First-principles data

We ran HSE on N on O's site next to a vacancy of Zn in wurtzite ZnO (space group P63mc) (charge -2, spin 1/2, about Cs symmetry, nucleus: O with 4 Zn at 1.95 to 2.03 Å, 3.12 Å from the atom with the most spin, mean of 2 alike) and found that its a_iso(¹⁷O) is -2.06 MHz, its b(¹⁷O) in A∥ = a + 2b is -1.37 MHz, its ¹⁷O NQCC is 0.69 MHz, its asymmetry parameter η is 0.35, its spin density integrated over the atom's Voronoi cell is 0.005 electrons and its atomic p spin population ρ_p (PAW sphere) is 0.005 electrons.

When SiCl2OC(CH3)(CHC(CH3)(O)) adsorbed on Si-terminated NiSi2(111) is calculated with rev-vdW-DF2, the shortest interfacial O–Si bond, adsorbate O to surface Si is 1.69 Å, the shortest interfacial C–Si bond, adsorbate C to surface Si is 2.00 Å, the shortest Si(adsorbate)–Si(surface) bond length is 2.35 Å, the max. C-C bond length (adsorbate) is 1.53 Å, the r_max(C–O), adsorbate-internal bonds is 1.45 Å and the internal O-Si bond length of the adsorbate is 1.64 Å.

When a surface Mo atom (bonded to O and 10 Mo, and to F of the adsorbate; 1.2 Å below the adsorbate-free surface's top heavy atom; one of 2 alike) beside reacted HF (split into F (on Mo) and H (on Mo)) on Mo(110), with half a layer of O in threefold hollows (2×1) (coverage 0.89 per nm²) is calculated with r²SCAN on r²SCAN+rVV10 geometries (remark: other products may be lower), the ground-state partial charge on Mo from Bader analysis is 0.50 e, the final-state Bader charge of Mo, including the core-hole charge is 0.06 e and the range of initial-state Mo 3d5/2 core-level shifts among like atoms (max − min) is 0.10 eV.

When an As–H defect pair (As_Si–Hᵢ) in α-quartz silicon(IV) oxide (net spin moment: 0 μB for charge 0, 1 μB for charge -1) is calculated with HSE (remark: it has rearranged away from the named sites; one charge is never the lowest (negative U); one vibration describes it poorly; from an extrapolated curve; such values missed their lab check), the mean number of phonons emitted (Huang–Rhys factor) on relaxing in charge state -1 from the charge 0 geometry is 110.

We ran HSE06 on r²SCAN geometries on a Zn atom (bonded to 4 O; 2.35 Å from the defect) at interstitial H (charge -1; as a hydroxyl; nearest metals Zn at 2.3 Å, Zn at 2.5 Å, Zn at 2.6 Å, In at 2.7 Å and Ga at 3.3 Å) in amorphous InGaZnO4 (remark: such values missed their lab check; a learned potential made the glass; it may ionize in a larger cell; metals trap two of the electrons, and in HSE06 such forms are almost never as stable as charge +1) and found that its C_Q(⁶⁷Zn) is -15.8 MHz.

We ran PBEsol on HSE06 geometries on an Au interstitial defect (Auᵢ) in diamond cubic elemental silicon (charge 0, spin 1/2, about Td symmetry, nucleus: Si with 4 Si at 2.34 to 2.35 Å, 4.83 Å from the atom with the most spin, mean of 4 alike) (remark: this charge is never the stable one; probably depends on the cell's size) and found that its spin density integrated over the atom's Voronoi cell is 0.032 electrons.

We ran r²SCAN+rVV10 on a free-standing (001) film of 6 cation layers cut from monoclinic (P21/c) Hf0.5Zr0.5O2 (Hf and Zr in alternate planes, with 2 HF taken up on each face per 27 Å² cell) (remark: not checked against measurements; sensitive to the arrangement of H) and found that its average cation Bader charge in cation layer 1 (counted from the surface with the higher vacuum level) is 2.71 e, its average cation Bader charge in cation layer 2 (counted from the surface with the higher vacuum level) is 2.66 e, its average cation Bader charge in cation layer 3 (counted from the surface with the higher vacuum level) is 2.66 e, its average cation Bader charge in cation layer 4 (counted from the surface with the higher vacuum level) is 2.66 e, its average cation Bader charge in cation layer 5 (counted from the surface with the higher vacuum level) is 2.66 e and its average cation Bader charge in cation layer 6 (counted from the surface with the higher vacuum level) is 2.69 e.

When a P-on-Al substitution (PAl) in alpha-aluminum(III) oxide (space group R-3c) (net spin moment: 0 μB for charge +2, 1 μB for charge +1) is calculated with HSE (remark: one charge is never the lowest (negative U); such energies were too low in their lab check), the vertical photoionization energy for electron emission from charge state +1 is 5.77 eV and the classical (Franck-Condon) emission energy for radiative hole capture at charge +1 is 2.34 eV.

When a surface Hf atom (bonded to 6 O, and to 2 F of the adsorbate; 1.3 Å below the adsorbate-free surface's top heavy atom) beside the adsorbed product of the step MoF6 → MoF5* + F* on clean monoclinic HfO₂(-111) slab (adsorbate coverage of 0.76 per nm²) is calculated with PBEsol ΔSCF on r²SCAN+rVV10 geometries (remark: its lab check passed, but had no case like this; the product may have lower forms; less sure for a transition metal in a compound), the Hf 4f7/2 chemical shift referenced to the substrate's own Hf 4f7/2 line is 0.25 eV.

When interstitial Cr in beta-Si3N4 (space group P63/m) (in the growth that favours it most, with chemical potentials relative to the elements of 0 eV for Cr) is calculated with r²SCAN with HSE06 band edges (remark: a lower state may be missing; not checked against measurements), the formation energy with the Fermi level at midgap is 3.15 eV.

We ran harmonic transition-state theory on optB88-vdW//rev-vdW-DF2 on SiCl* → Cl* + Si* on Si-precovered Rh(211) (23.4 Si atoms/nm²) (in-plane cell area 1.07 nm²) (remark: the same calculation in rev-vdW-DF2 missed its lab check on clean surfaces' barriers; the surface itself rearranges; the layer rearranges into a lower form than its reference; an adsorbed state may be short-lived; the layer has a lower arrangement that the search missed; the barrier may be far too high, as the path may not begin at the reactant's lowest pose; counts from the reactant's rearranged layer; the top may be too high, as its layer is in a higher form than the reactant's; only an estimate, as no saddle converged; may be too fast, as any rise to the separated fragments isn't counted) and found that its log10(k_1/s⁻¹), forward step, T = 200 °C is 7.1, its log10(k_1/s⁻¹), forward step, T = 300 °C is 8.1 and its log10(k_1/s⁻¹), forward step, T = 400 °C is 8.7.

We ran rev-vdW-DF2 on cleavage of hydrogen from surface-bound CH₂NH, with CH₂N and H both staying adsorbed, on Al₃Ta(110) terminated by aluminum and found that its transition-state N–H bond length for the bond being broken is 1.49 Å, its TS imaginary mode frequency with a frozen slab (absolute value) is 1193 cm-1 and its zero-point vibrational energy correction to the forward reaction barrier is -0.20 eV.

When an ordered monolayer of the phosphonic acid C4H11O3P (R-PO(OH)2 → RPO3H* + H*, R = butyl, H* on a surface anion) on bare Cu2O(111) (3.23 molecules per nm², 1 per cell) is calculated with optB88-vdW on rev-vdW-DF2 geometries (remark: not checked against measurements; a non-stoichiometric surface may be more stable; includes a rearrangement of the surface), the grafting energy per molecule from the vapour onto the ungrafted surface (favourable when negative) is -2.70 eV.

When the gas-phase reaction Pb(NMe2)4 → PbH(NMe2)3 + MeN=CH2 is calculated with r²SCAN-D4//PBE0-D3(BJ) (remark: not checked against measurements), the enthalpy of reaction at 298 K is 75.6 kJ mol⁻¹.

When the gas-phase dissociation SiCl2(OiPr) → SiCl2 + OiPr is calculated with ωB97M-V//ωB97X-D3(BJ) (remark: not checked against measurements), the BDE(0 K) is 2.95 eV.

When a substitutional Fe dopant (FeAg) in Ag (metallic silver) (space group Fm-3m) is calculated with GGA-PBEsol (remark: this method missed its lab check), the relaxation volume ΔV_rel is -3.8 Å3, the dE_f/dε for biaxial strain in the (111) plane, tension positive is 32 meV/% and the formation energy change per unit tensile strain under [100] uniaxial stress is 4 meV/%.

When polar orthorhombic (Pca21) Hf₀.₅Zr₀.₅O₂ with In on 12.5% of the cation sites and Nb on 12.5% of the cation sites (σ = 0, Hf₁₂Zr₁₂In₄Nb₄O₆₄ SQS (one configuration), homogeneous P reversal through Pbcm, O anions traversing the metal planes) is calculated with GGA-PBEsol (remark: not checked against measurements), the switching barrier E_b is 132.9 meV per formula unit, the energy of the switched state relative to the initial state, with the dopant sites unchanged is 2.6 meV per formula unit and the half the switched polarization along c is 67.7 μC/cm².

We ran rev-vdW-DF2//r²SCAN+rVV10 on the reaction NH3 → NH2* + H* on bare Ru(0001) (1.01 nm² cell) (remark: r2SCAN+rVV10 missed its lab check on barriers) and found that its energy barrier with respect to the adsorbed state is 1.20 eV and its transition-state energy referenced to the reactants at infinite separation is 0.02 eV.

When polar Pca2₁ orthorhombic ZrO₂ ((001)-oriented layer strained biaxially by 0%, whole-crystal polarization flip by way of the tetragonal polymorph) is calculated with LDA (remark: the same calculation in r2SCAN+rVV10 missed its lab check; real films switch at far lower fields), the E_c,int from the path's maximum slope, forward direction is 11.1 MV/cm and the homogeneous-switching coercive field from the path's steepest slope, backward is 11.7 MV/cm.

When In⁺ production in the gas phase through e⁻ + InF → In⁺ + F + 2e⁻ is calculated with r²SCAN-D4//ωB97X-D3(BJ) (remark: not checked against measurements), the thermochemical threshold at 0 K is 11.30 eV.

We ran PBEsol on rescaled r²SCAN geometries on a B interstitial defect (Bᵢ) in Al₃Sc (scandium trialuminide) (space group Pm-3m) (B₂H₆ and H₂ partial pressures of 1 bar each, compound formation neglected) (remark: not checked against measurements; beyond the dilute limit, so only a formal value) and found that its log10 of the boron solubility (atoms per host atom) at 800 °C is -1.8.

When NbPd₂ intermetallic (space group Immm) is calculated with GGA-PBEsol (remark: not checked against measurements), the A_FS (sum of spin-up and spin-down) is 37.3 Å⁻², the v_F (Fermi-surface average) is 6.09 ×10⁵ m/s and the electronic density of states at the Fermi energy, N(E_F) is 0.601 states/(eV atom).

When the reaction [Ni(H₂O)₆]²⁺ + NO₂⁻ ⇌ [Ni(NO₂)(H₂O)₄]⁺ + 2 H₂O in aqueous solution (ligand, in any protonation state: nitrite) is calculated with r²SCAN-D4/SMD//B3LYP-D4 with 12 explicit outer waters (remark: the same calculation in ωB97M-V/SMD missed its lab check; the method's mean absolute error on like measurements is 1.9 log units), the log10 of the association constant at 25 °C is 3.5.